[r²SCAN] La15Pt44B16 (lanthanum platinum boride) (#123): volume = 17 Å³ per atom